At the B2GP-PLYP-D3(BJ)//ωB97X-D3(BJ) level, the process SbClBr(g) + e⁻ → SbCl(g) + Br⁺(g) + 2e⁻ (remark: not checked against measurements) shows a reaction threshold energy from thermochemistry at 0 K of 14.35 eV.
At the B2GP-PLYP-D3(BJ)//ωB97X-D3(BJ) level, the gas-phase dissociative ionization e⁻ + Zr(vinyl)4 → Zr(vinyl)3⁺ (rearranged) + C2H3 + 2 e⁻ (remark: not checked against measurements) shows a reaction threshold energy from thermochemistry at 0 K of 9.05 eV.
At the r²SCAN-D4//ωB97X-D3(BJ) level, the gas-phase ion-pair formation e⁻ + AlCl2(Me-amd) → AlCl(Me-amd)⁺ + Cl⁻ + e⁻ (Me-amd: N,N'-dimethylacetamidinato) (remark: not checked against measurements) shows a reaction threshold energy from thermochemistry at 0 K of 7.34 eV.
At the ωB97M-V//ωB97X-D3(BJ) level, gas-phase negative ion formation via e⁻ + AgCl(N2) → Ag(N2)⁻ + Cl (remark: not checked against measurements) shows a reaction threshold energy from thermochemistry at 0 K of 2.65 eV.
At the CCSD(T)//ωB97X-D3(BJ) level, the gas-phase dissociative ionization e⁻ + CFCl2I → CCl2I⁺ + F + 2 e⁻ shows a reaction threshold energy from thermochemistry at 0 K of 12.21 eV.
According to CCSD(T)//ωB97X-D3(BJ), the gas-phase dissociative electron attachment e⁻ + SiMe2(OEt) → SiMe(OEt)⁻ + CH3 (remark: not checked against measurements) has a reaction threshold energy from thermochemistry at 0 K of 2.06 eV.
At the ωB97M-V//ωB97X-D3(BJ) level, the gas-phase dissociative ionization e⁻ + HfCp2(OH) → HfCp2⁺ + OH + 2 e⁻ (remark: not checked against measurements) shows a reaction threshold energy from thermochemistry at 0 K of 10.79 eV.
According to ωB97M-V//ωB97X-D3(BJ), the gas-phase ion-pair formation e⁻ + SF5Cl → SF4Cl⁺ + F⁻ + e⁻ (remark: not checked against measurements) has a reaction threshold energy from thermochemistry at 0 K of 9.88 eV.
According to PBE0-D3(BJ)//ωB97X-D3(BJ), the electron-induced dipolar dissociation of gaseous FeCl2 into Cl⁻ and FeCl⁺ (remark: not checked against measurements) has a reaction threshold energy from thermochemistry at 0 K of 9.09 eV.
According to r²SCAN-D4//ωB97X-D3(BJ), electron-impact cracking of Ru(CO)3(NH3) gas to Ru(CO)2(NH3)⁺ + CO + 2e⁻ (remark: not checked against measurements) has a reaction threshold energy from thermochemistry at 0 K of 8.67 eV.
At the B2GP-PLYP-D3(BJ)//ωB97X-D3(BJ) level, the process RuF2(OH)(g) + e⁻ → RuF(OH)(g) + F⁺(g) + 2e⁻ (remark: not checked against measurements) shows a reaction threshold energy from thermochemistry at 0 K of 20.84 eV.
According to r²SCAN-D4//ωB97X-D3(BJ), the gas-phase dissociative ionization e⁻ + Hf(NMe2)(OMe) → Hf(OMe) + NMe2⁺ + 2 e⁻ (remark: not checked against measurements; a ground state's spin is unsure; the ion is taken intact, though it has a lower isomer) has a reaction threshold energy from thermochemistry at 0 K of 12.19 eV.
At the ωB97M-V//ωB97X-D3(BJ) level, the gas-phase dissociative electron attachment e⁻ + RhMe(CO)3 → Rh(CO)3 + CH3⁻ (remark: not checked against measurements) shows a reaction threshold energy from thermochemistry at 0 K of 2.36 eV.
At the ωB97M-V//ωB97X-D3(BJ) level, the process Sb(CF3)Cl2(g) + e⁻ → Sb(CF3)Cl(g) + Cl⁺(g) + 2e⁻ (remark: not checked against measurements) shows a reaction threshold energy from thermochemistry at 0 K of 16.32 eV.
According to B2GP-PLYP-D3(BJ)//ωB97X-D3(BJ), the gas-phase dissociative ionization e⁻ + MoMeCl → MoCl + CH3⁺ + 2 e⁻ (remark: not checked against measurements) has a reaction threshold energy from thermochemistry at 0 K of 12.10 eV.
At the CCSD(T)//ωB97X-D3(BJ) level, the gas-phase dissociative ionization e⁻ + SiI(NMe2) → Si(NMe2)⁺ + I + 2 e⁻ (remark: not checked against measurements) shows a reaction threshold energy from thermochemistry at 0 K of 9.35 eV.